Computed values

1. tetragonal MnCoNi6 (P4/mmm): PBEsol density of states within about 0.4 eV of the Fermi level 1.154 states/eV per atom, spin polarisation near the Fermi level -47.63 %, largest spin moment on one atom 3.156 μB
2. monoclinic PbSi2Ge3 (Cm), Al on the Si site (site 2 of 4), 12.5% Al doping: PBE density of states within about 0.4 eV of the Fermi level 0.147 states/eV per atom
3. orthorhombic W4Ni3 (Fmm2), Mn on the W site (site 4 of 4), 12.5% Mn doping: PBE density of states within about 0.4 eV of the Fermi level 0.889 states/eV per atom, spin polarisation near the Fermi level 3.80 %, net spin moment of the cell 1.851 μB, largest spin moment on one atom 2.016 μB
4. hexagonal tantalum(III) nitride (P-62m), neutral vacancy on the Ta sublattice (6-fold site), 36-site supercell: PBEsol density of states within about 0.4 eV of the Fermi level 0.196 states/eV per atom
5. monoclinic TiNb2N3 (P2_1/m), vanadium on the Ti site, 1-in-4 replacement: r2SCAN+D3(BJ) density of states within about 0.4 eV of the Fermi level 0.348 states/eV per atom
6. ReCrO6 (P4/mmm): PBE (remark: doubtful) density of states within about 0.4 eV of the Fermi level 0.296 states/eV per atom
7. tetragonal HfZrGe2S2 (P4mm): SCAN (remark: doubtful) density of states within about 0.4 eV of the Fermi level 0.179 states/eV per atom
8. SnGe (F-43m), In substituting for Sn, 25% In: r²SCAN density of states within about 0.4 eV of the Fermi level 0.304 states/eV per atom
9. monoclinic HfZrTi2Se8 (P2/m), P on the Se site (site 3 of 4), 1-in-16 replacement: PBE+D3(BJ) density of states within about 0.4 eV of the Fermi level 0.292 states/eV per atom
10. hexagonal titanium(III) nitride (P6_3/mmc): r²SCAN density of states within about 0.4 eV of the Fermi level 0.356 states/eV per atom
11. trigonal NaCu4O4 (P-3m1): WC (remark: doubtful) density of states within about 0.4 eV of the Fermi level 0.721 states/eV per atom
12. trigonal Cd3SSe2 (P-3m1), P on the S site, 1-in-4 replacement: PBEsol (remark: doubtful) density of states within about 0.4 eV of the Fermi level 0.265 states/eV per atom
13. α-SnO (P4/nmm), Sb substituting for Sn, under +0.5% of biaxial strain in the (001) plane, 6.25% Sb: LDA density of states within about 0.4 eV of the Fermi level 0.069 states/eV per atom
14. cubic Mo3Al2C (P4_132): PBEsol density of states within about 0.4 eV of the Fermi level 0.657 states/eV per atom
15. orthorhombic SiSn (Pmma): PBE density of states within about 0.4 eV of the Fermi level 0.118 states/eV per atom
16. tetragonal ZrGeSb (P4/nmm), neutral vacancy on the Zr sublattice, 24-site supercell: LDA density of states within about 0.4 eV of the Fermi level 0.454 states/eV per atom
17. monoclinic Li2PdPt2SN8 (C2/m): RPBE density of states within about 0.4 eV of the Fermi level 0.574 states/eV per atom
18. hexagonal Nb2WMoS8 (P-6m2): PBE (remark: doubtful) density of states within about 0.4 eV of the Fermi level 0.358 states/eV per atom
19. cubic Ta3Sn (Pm-3n), neutral vacancy on the Ta sublattice, 32-site supercell: PBE (remark: doubtful: the average over energy may be far from the value at the Fermi level itself, and can even change the other way) density of states within about 0.4 eV of the Fermi level 0.861 states/eV per atom
20. LaY3Al8 (P-4m2): PBEsol density of states within about 0.4 eV of the Fermi level 0.534 states/eV per atom
21. A15 Nb3Ga (Pm-3n): r2SCAN+rVV10 density of states within about 0.4 eV of the Fermi level 1.210 states/eV per atom
22. orthorhombic TiTaGe2Si2 (F222): r²SCAN density of states within about 0.4 eV of the Fermi level 0.274 states/eV per atom
23. cubic Ba3Sr (Fm-3m), neutral Sr antisite on the Ba site (next to 8 Ba), 32-site supercell: PBEsol density of states within about 0.4 eV of the Fermi level 1.432 states/eV per atom
24. NiAs-type aluminium arsenide (11-20) surface (P6_3/mmc), 7.5 Å thick: PBE (remark: doubtful) density of states within about 0.4 eV of the Fermi level 0.237 states/eV per atom
25. monoclinic Si3C (C2/m), B on the C site, 25% B doping: PBE density of states within about 0.4 eV of the Fermi level 0.116 states/eV per atom
26. rhombohedral FeCo3S8 (R-3), N on the S site (next to 3 Co and 1 S), 1-in-16 replacement: PBEsol density of states within about 0.4 eV of the Fermi level 0.477 states/eV per atom, spin polarisation near the Fermi level 42.07 %, net spin moment of the cell 4.675 μB, largest spin moment on one atom 0.687 μB
27. Ti2SiGe (P-6m2), neutral C interstitial, 36-atom cell: PBEsol density of states within about 0.4 eV of the Fermi level 0.611 states/eV per atom
28. tetragonal LaRuSi (P4/nmm), Sb on the Si site, 1-in-8 replacement: PBE density of states within about 0.4 eV of the Fermi level 0.690 states/eV per atom
29. monoclinic Pd3PtGe2Si2 (Pm): PBE density of states within about 0.4 eV of the Fermi level 0.280 states/eV per atom, energy of mixing from Pd2GeSi and Pt2GeSi in the Pmn21 structure -3.668 meV/atom
30. tetragonal indium monobismuthide (P4/nmm), Sn on the Bi site, doped with 25% tin and biaxially strained by +0.5% in the (001) plane: r²SCAN density of states within about 0.4 eV of the Fermi level 0.448 states/eV per atom
31. Mn3AlC (Pm-3m): PBE (remark: doubtful: the k-mesh, or the interpolation on it, may be too coarse) density of states within about 0.4 eV of the Fermi level 0.842 states/eV per atom, spin polarisation near the Fermi level -30.47 %
32. rhombohedral AlIn (R-3m): PBEsol (remark: doubtful: the k-mesh, or the interpolation on it, may be too coarse) density of states within about 0.4 eV of the Fermi level 0.348 states/eV per atom